[r2SCAN-D4//ωB97X-D3(BJ)] gas-phase dissociation Nb(NtBu)H2 → Nb(NtBu)H + H (remark: not checked against measurements): bond dissociation energy (BDE) at 0 K = 2.92 eV
[B2GP-PLYP-D3(BJ)//ωB97X-D3(BJ)] gas-phase dissociation TeH(OMe) → Te(OMe) + H (remark: not checked against measurements): bond dissociation energy (BDE) at 0 K = 2.51 eV
[PBE0-D3(BJ)//ωB97X-D3(BJ)] cleavage of the BH₃–NH₃ bond in gas-phase BH₃(NH₃) (remark: not checked against measurements): bond dissociation energy (BDE) at 0 K = 1.28 eV
[ωB97M-V//ωB97X-D3(BJ)] gas-phase dissociation SnF4(py) → SnF4 + pyridine, py: pyridine (remark: not checked against measurements): bond dissociation energy (BDE) at 0 K = 1.30 eV
[PBE0-D3(BJ)//ωB97X-D3(BJ)] the gas-phase dissociation CuCp(PH3) → CuCp + PH3 (remark: not checked against measurements): bond dissociation energy (BDE) at 0 K = 1.83 eV
[r2SCAN-D4//ωB97X-D3(BJ)] gas-phase dissociation ZrCl2(NEtMe) → ZrCl2 + NEtMe (remark: not checked against measurements): bond dissociation energy (BDE) at 0 K = 3.95 eV
[B2GP-PLYP-D3(BJ)//ωB97X-D3(BJ)] the gas-phase dissociation SiH(CF3) → Si(CF3) + H (remark: not checked against measurements): bond dissociation energy (BDE) at 0 K = 3.17 eV
[ωB97M-V//ωB97X-D3(BJ)] cleavage of the Ir(OH)–OH bond in gas-phase Ir(OH)₂ (remark: not checked against measurements; a ground state's spin is unsure; spin-contaminated): bond dissociation energy (BDE) at 0 K = 3.91 eV